AsFCl2 in Cm, at 4 GPa / HSE06+BSE / real part of the complex refractive index at 589 nm with excitonic effects: 2.348